DFT results

Compound	Space group	System	Functional	Remark	Result
AlTa₂C	R3m	lattice parameters set to V₂AlC values	HSE06	-	density of states within about 0.2 eV of the Fermi energy 0.200 states/eV per atom; ⟨vF⟩ 8.145 10⁵ m/s
In₃AuSc₄	P4/mmm	-	HSE06	-	density of states within about 0.2 eV of the Fermi energy 0.501 states/eV per atom
ordered Hf₀.₅Ti₀.₅Al₃	P4/mmm	-	r2SCAN	-	density of states within about 0.2 eV of the Fermi energy 0.520 states/eV per atom
hcp Ru	P63/mmc	+3% uniaxial strain along [11-20]	PBEsol	-	density of states within about 0.2 eV of the Fermi energy 0.798 states/eV per atom; ⟨vF⟩ 6.493 10⁵ m/s; strain-induced change in total energy 18.29 meV per atom; longitudinal stress in uniaxial tension (+) or compression (−) 14.05 GPa
FeMn₂CrZr₂	C2/m	-	PBEsol+SOC	doubtful	density of states within about 0.2 eV of the Fermi energy 0.884 states/eV per atom; maximum site-projected spin moment 1.983 μ_B; largest single-atom μ_orb (magnitude) 0.038 μ_B
4H-Ag	-	+1% (0001) biaxial strain	r2SCAN-L	-	density of states within about 0.2 eV of the Fermi energy 0.280 states/eV per atom; ⟨vF⟩ 13.65 10⁵ m/s; mean in-plane stress σ∥ (positive = tensile) 1.483 GPa
Cu2ThSb2	P-3m1	-	HSE06	-	density of states within about 0.2 eV of the Fermi energy 0.059 states/eV per atom; elastic constant C11 152.7 GPa; elastic constant C12 52.35 GPa; elastic constant C13 42.29 GPa; elastic constant C33 124.7 GPa; elastic constant C44 -3.83 GPa
AlTi₂C	R3̄m	-1.5% (112̄0) biaxial strain	HSE06	-	density of states within about 0.2 eV of the Fermi energy 0.240 states/eV per atom; ⟨vF⟩ 5.746 10⁵ m/s; strain-induced change in total energy 7.058 meV per atom; mean in-plane stress σ∥ (positive = tensile) -5.606 GPa
Zr₃TaCN₃	P4mm	-	PBEsol	-	density of states within about 0.2 eV of the Fermi energy 0.318 states/eV per atom; G_VRH 167.9 GPa; E_VRH 419.3 GPa; elastic constant C11 482.1 GPa; elastic constant C12 236.0 GPa; elastic constant C13 107.7 GPa
Rh₂TiV₃	P4mm	-	MS-B86bl	-	density of states within about 0.2 eV of the Fermi energy 1.220 states/eV per atom
SnGeSi	P3m1	under biaxial strain of +2% in the (0001) plane, other dimensions fixed	r2SCAN	-	density of states within about 0.2 eV of the Fermi energy 0.035 states/eV per atom; strain-induced change in total energy 9.851 meV per atom; mean in-plane stress σ∥ (positive = tensile) 2.923 GPa
Rh	P63/mmc	-2% biaxial strain in the (0001) plane	vdW-DF2	-	density of states within about 0.2 eV of the Fermi energy 1.772 states/eV per atom; strain-induced change in total energy 16.71 meV per atom; mean in-plane stress σ∥ (positive = tensile) -9.008 GPa
Al₃ZrHf₂	Cmmm	-	OFR2	-	density of states within about 0.2 eV of the Fermi energy 0.712 states/eV per atom
SnNiPd	P4/nmm	-	AM05	-	density of states within about 0.2 eV of the Fermi energy 0.262 states/eV per atom
Rh₂TaB₄	Immm	uniaxially strained by -1.5% along [001]	SOGGA11	-	density of states within about 0.2 eV of the Fermi energy 0.228 states/eV per atom; strain-induced change in total energy 2.750 meV per atom; longitudinal stress in uniaxial tension (+) or compression (−) -6.092 GPa
MoTi₄	I4/m	-	TASK	-	density of states within about 0.2 eV of the Fermi energy 1.393 states/eV per atom
SnInPd	P6₃mc	-	HISS	-	density of states within about 0.2 eV of the Fermi energy 0.282 states/eV per atom
Al₄MgSr	P6/mmm	uniaxially strained by -1% along [112̄0]	r2SCAN	-	density of states within about 0.2 eV of the Fermi energy 0.470 states/eV per atom
La₂Ge₂Se	R3̄m	under 8 GPa pressure	HSE06	-	density of states within about 0.2 eV of the Fermi energy 0.234 states/eV per atom
Co₅Cr	P4/mmm	-	LDA	-	density of states within about 0.2 eV of the Fermi energy 1.452 states/eV per atom; spin polarization near the Fermi level -32.35 %; maximum site-projected spin moment 1.554 μ_B
RhSc₄Mg₃	P4/mmm	-	r2SCAN+rVV10	doubtful: the average over energy may be far from the value at the Fermi level itself, and can even change the other way	density of states within about 0.2 eV of the Fermi energy 0.809 states/eV per atom
RuIrW₂	P4/mmm	-	HSEsol	-	density of states within about 0.2 eV of the Fermi energy 0.541 states/eV per atom; ⟨vF⟩ 7.431 10⁵ m/s; G_VRH 184.8 GPa; E_VRH 476.2 GPa; elastic constant C11 715.6 GPa; elastic constant C12 129.6 GPa
MoZr₇	P4/mmm	lattice parameters set to Ta₇Mo values	MS-B86bl	-	density of states within about 0.2 eV of the Fermi energy 1.233 states/eV per atom
Ni₃IrCo₅	P31m	-	PBEsol	-	density of states within about 0.2 eV of the Fermi energy 1.209 states/eV per atom; spin polarization near the Fermi level -36.63 %; maximum site-projected spin moment 1.725 μ_B